Computed values

LaRuO4F in C2/m by HSE -> max. abs. magnetic moment per Ru atom (within atomic spheres) 0.79 μ_B, max. abs. magnetic moment per O atom (within atomic spheres) 0.19 μ_B
ZrW4O12 in I4/mmm by HSE -> max. abs. magnetic moment per W atom (within atomic spheres) 0.36 μ_B